DFT results

formula; symmetry; case; theory; remark; result; experiment
PrRh2Pb; Pmma; (001) surface; learned potential, on a structure that it relaxed and DFT didn't; -; adsorption energy of CO by a learned potential, on a structure that it relaxed and DFT didn't -0.32 eV; -
Tl2Ti2O5; C2/m; -; HSE06; -; "calculated least direct gap 3.26 eV; calculated band gap with spin-orbit coupling 3.12 eV; density 6.57 g/cm³; energy above competing phases 38 meV/atom"; -
KB6; Pm-3m; -; r2SCAN; -; "shear modulus 113 GPa; Young's modulus 267 GPa"; -
SrZrO3; Pnma; -; HSE06; -; "calculated least direct gap 5.36 eV; density 5.46 g/cm³; energy above competing phases -35 meV/atom"; density = 5.45 g/cm³
Na2ReO3; P21/m; -; HSE06; -; "calculated least direct gap 2.83 eV; calculated band gap with spin-orbit coupling 2.73 eV"; -
Ca2HgSe3; C2/c; -; DD-r2SCANH with spin-orbit coupling; -; calculated band gap 1.3 eV; -
NbAl2; P63/mmc; (11-20) surface; r2SCAN; -; work function 4.3 eV; -
CaMgS2; R-3m; -; r2SCAN+rVV10; -; volume 20 Å³ per atom; -
1T-SiTe2; P-3m1; -; r2SCAN+D4; -; net magnetic moment 0.0 μB per atom; -
Ag2GeTe2S; Cmc21; interstitial Li; r2SCAN+rVV10, against HSE06's band edges; -; "defect's donor level, below the conduction-band bottom 0.22 eV; defect's acceptor level, above the valence-band top 0.46 eV; defect's deepest level, from the nearer band edge 0.22 eV"; -
Th5Pd2; C2/c; (201) surface; r2SCAN; -; work function 3.3 eV; -
Zn3Al2S6; R3; -; r2SCAN; -; net magnetic moment 0.0 μB per atom; -
Ba2SiTe4; P21/m; interstitial H; the study of a defect in DD-RSH-CAM (with r2SCAN+rVV10's lattice and size correction); -; "defect's donor level by DD-RSH-CAM, below the conduction-band bottom 1.03 eV; defect's acceptor level by DD-RSH-CAM, above the valence-band top 1.13 eV; defect's deepest level by DD-RSH-CAM, from the nearer band edge 1.03 eV; formation energy of interstitial H⁺ at the valence-band top, from H2 gas, by DD-RSH-CAM 0.57 eV"; -
Li2Sn2Se3; C2/m; -; r2SCAN+rVV10; -; formation energy -0.8 eV per atom; -
Zr2V2C3; C2/m; dilute-limit B incorporation; r2SCAN; -; "heat of solution of B on C's site -0.48 eV; heat of solution of B on C's site at saturation 1.19 eV; change of volume by one atom of B on C's site 2.1 Å³"; -
Hf5O2N5; C2/m; (101) surface; r2SCAN; -; adsorption energy of whole N2 in r2SCAN -0.39 eV; -
Rb8Na16Sb8Se31S; Cm; -; HSEsol; -; volume 31 Å³ per atom; -
HoNiAl4; Cmcm; -; r2SCAN; -; "spin polarisation of the current, negative for the minority spin 0.00 %; lowest plasma frequency of any direction 2.91 eV; highest plasma frequency of any direction 5.22 eV; resistivity times mean free path 16.6 10⁻¹⁶ Ω m²; resistivity times mean free path, along the best axis 12.2 10⁻¹⁶ Ω m²; resistivity times mean free path, along the worst axis 33.6 10⁻¹⁶ Ω m²"; -
HfTeSe4; P2/m; -; optB86b-vdW; -; exfoliation energy 21.8 meV/Å²; -
ScPdPt6; P4/mmm; interstitial Cl; r2SCAN; -; "binding energy of one added Cl atom -4.69 eV; volume that one added Cl atom takes up 23.8 Å³; change of the cell's net moment with one Cl atom added 0.00 μB"; -
Ba8Bi15VO48; P312; -; r2SCAN; -; volume 17 Å³ per atom; -
TiSi2O6; C2/c; -; HSE06; -; "calculated least direct gap 5.35 eV; density 3.17 g/cm³; energy above competing phases 39 meV/atom"; -
pyrargyrite Ag3SbS3; R3c; -; r2SCAN; -; electronic permittivity by r2SCAN 8.50; -
Pb24O23S; Amm2; -; HSE06+D3; -; formation energy -1.0 eV per atom; -
TmMn6Ge6; P6/mmm; -; r2SCAN; 4f moments left out; "largest atomic moment 2.44 μB; magnetisation 0.00 T; size of the spin polarisation at Fermi level 0.00 %; lead of parallel spins over the best other order -20 meV per magnetic atom"; -
HgCdSeS; R3m; -; G0W0 from r2SCAN (with r2SCAN's spin-orbit coupling added); -; "calculated least direct gap by G0W0 with spin-orbit coupling 0.53 eV; calculated excess of the least direct gap over the band gap by G0W0 with spin-orbit coupling 0.00 eV"; -
ZrAgZn; P4/nmm; -; r2SCAN; -; calculated band gap 0.0 eV; -
Tl4Bi; R-3m; (0001) surface; RPBE; relaxed again to a volume 10% larger than its try's; adsorption energy of H by RPBE 0.74 eV; -
AgCuZnSnTe4; I-4; -; r2SCANh; -; "calculated least direct gap 0.48 eV; density 5.94 g/cm³"; -
BaHf7AsO16; P1; -; r2SCAN0; the magnetic order is undecided; net magnetic moment 0.0 μB per atom; -
Y3Au4Zn2; Amm2; -; r2SCAN; -; "density 10.51 g/cm³; energy above competing phases 9 meV/atom; cohesive energy 4.02 eV/atom; states at Fermi level 0.58 per eV per atom"; -
AgHg2BS4; Pmn21; (010) surface; r2SCAN; -; surface energy 0.2 J/m²; -